## Ca2SnPF3 in P1
r²SCAN results
heat of formation: -2.50 eV atom⁻¹

## Zr3Co2Pd2Sn3 in I-4m2
r²SCAN results
bulk modulus B0: 134 GPa

## Zn2Ti3O8 in P63mc
r²SCAN results
average volume per atom: 10.9 Å3/atom

## Bi2O3 in P3, treated as non-magnetic
r²SCAN results
computed minimum vertical gap between the valence and conduction bands: 1.64 eV
experiment: Bi2O3 (β, tetragonal, P-421c): band gap = 2.58 eV

## NO2 in Pnma, (100) surface
r2SCAN+rVV10 results
remark: perhaps lowered by a distortion
γ_surf: 0.16 J/m²

## MoNi2Si2 in Cmc21
r²SCAN results
theoretical density: 6.99 g/cm3
decomposition energy ΔEd (compound minus competing phases): 174 meV/atom
cohesive energy: 5.19 eV atom⁻¹
density of states at the Fermi energy: 0.29 per eV per atom

## Cs31Ti8O31 in P1
r2SCAN+U results
average volume per atom: 25.9 Å3/atom

## Cs2ErGaBr6 in P21/c
r²SCAN results
heat of formation: -1.83 eV atom⁻¹

## (100) InTi2Se4 surface in Fd-3m
r²SCAN results
workfunction: 4.47 eV

## Ca2RuO3(OH)3 in R3
r2SCAN+rVV10 results
average volume per atom: 10.6 Å3/atom

## NiIn3O6 in R-3
r2SCAN+U results
remark: the magnetic order is undecided
maximum local moment m_max: 1.70 μ_B
μ_0M_s: 0.10 T
energy of the lowest non-ferromagnetic order relative to the ferromagnetic state: 1 meV per magnetic atom

## baryte (BaSO4), (110) face
r²SCAN results
γ_surf: 0.50 J/m²